According to r2SCAN+rVV10, one Kr atom in densified amorphous SiO2 network (at one cell's lowest site, centred 2.73 Å from the nearest atom of the undisturbed glass, closest contact Kr to O 2.93 Å) (remark: not checked against measurements; the glass is a bond-switching model) has a gas insertion energy E_ins (w.r.t. the free gas, negative for binding) of 0.23 eV and a solution-energy zero-point correction ΔE_ZPE of 0.02 eV.
At the optB86b-vdW on r2SCAN geometries level, the point defect Ag_Ti in TiAl3 (I4/mmm) (remark: not checked against measurements) shows a heat of solution of silver (references: bulk Ag and bulk Ti) of 2.00 eV.
According to r2SCAN+rVV10, one NH3 molecule in amorphous BN with sp² bonding (at one cell's lowest site, centred 2.02 Å from the nearest atom of the undisturbed glass, closest contact N to B 1.62 Å) (remark: not checked against measurements; the glass is a bond-switching model; for the intact gas, which may also react with the glass) has a gas insertion energy E_ins (w.r.t. the free gas, negative for binding) of -1.56 eV and a solution-energy zero-point correction ΔE_ZPE of 0.18 eV.
According to PBEsol on r2SCAN geometries, interstitial Ta in Ti2N (P42/mnm) (remark: not checked against measurements; it pushes an atom of Ti off its site) has a solution energy of Ta relative to bulk Ta of 5.36 eV.